1. reaction SiH2Cl2* → SiH2Cl* + Cl* on Si-terminated IrSi(011) (axes b < a < c) precovered with 8.9 Cl per nm², 1.57 nm² of surface per periodic cell: rev-vdW-DF2 (remark: the layer rearranges into a higher form than its reference, and a lower one may exist) Cl-Si distance in the transition state (breaking bond) 2.26 Å, magnitude of the transition state's imaginary frequency (rigid slab) 36 cm-1, net Bader charge on the adsorbate in the transition state -0.01 e, zero-point correction to the forward barrier -0.03 eV